Computed values

At the DFT-HSE06 level, P63/mmc WSe2(0001) on P-3m1 SnSe2(0001) (remark: this method missed its lab check) shows a valence band offset (film relative to the substrate) of 1.15 eV and a conduction band offset (film relative to the substrate) of 1.29 eV.
According to r²SCAN+rVV10, the WTe$_{2}$(001) [Pmn2$_{1}$]/BeO(10$\bar{1}$0) [P6$_{3}$mc] interface has a minimum distance across the interface d$_{min}$ of 3.12 angstrom and an interfacial dipole shift of -0.10 eV.
At the DFT-r2SCAN level, crystalline Ir$_{3}$Ag on a ZrO$_{2}$ substrate, with 7 interfacial O atoms per nm² (remark: a learned potential made the glass) shows a Φ$_{m}$,vac (separated metal slab) of 6.077 eV and a rigid work of separation of 1.957 J/m².
At the r²SCAN+rVV10 with HSE06 band edges level, the NiSb$_{2}$(101) [Pnnm]/FeGa$_{3}$(001) [P4$_{2}$/mnm] interface (remark: this method failed a lab check: a barrier's change between two metals on one substrate) shows an n-type Schottky barrier height of 0.32 eV and a p-type Schottky barrier height of 0.60 eV.
According to r²SCAN+rVV10, Fm-3m LaP(100) on F-43m TiCoSb(100) has a work of separation per unit area of 2.54 J/m², a minimum distance across the interface d$_{min}$ of 2.32 angstrom and an interfacial dipole shift of -0.60 eV.
According to r²SCAN+rVV10, the Tb(0001) [P6$_{3}$/mmc]/ErSb(100) [Fm$\bar{3}$m] interface has a work of separation per unit area of 1.97 J/m², a minimum distance across the interface d$_{min}$ of 3.17 angstrom and a contact potential of -0.77 eV.
At the DFT-r2SCAN level, the interface between YB$_{12}$ and 6H-SiC(0001) shows an interface energy of 1.54 J/m².
At the a dielectric-dependent hybrid with spin–orbit coupling level, KNbO3/KTaO3 on SrSnO3(001) shows a valence band offset (first layer relative to the second layer) of 0.216 eV, a computed bandgap of the first layer of 2.796 eV and a computed bandgap of the second layer of 3.658 eV.
At the r²SCAN+rVV10 level, P3121 Te(10-10) on Pca21 HfO2(110) shows a work of separation per unit area of 0.58 J/m², a minimum distance across the interface d$_{min}$ of 2.07 angstrom and an interfacial dipole shift of 0.34 eV.
At the r²SCAN+rVV10 with HSE06 band edges level, the Os(0001)/single-layer GeS contact (remark: the sheet didn't stay whole; this method failed a lab check: a barrier's change between two contacts, against spectra) shows an n-type Schottky barrier height of 0.822 eV and a p-type Schottky barrier height of 1.577 eV.
At the DFT-r2SCAN level, largely disordered AlPt on an Al$_{2}$O$_{3}$ substrate (remark: a learned potential made the glass; this method failed its lab check) shows a metal gate effective work function of 4.342 eV.
According to r²SCAN+rVV10, the Pd$_{3}$S(110) [Cmcm]/TaNi$_{2}$(001) [I4/mmm] interface has a work of separation per unit area of 4.01 J/m², a minimum distance across the interface d$_{min}$ of 2.25 angstrom and a contact potential of -0.01 eV.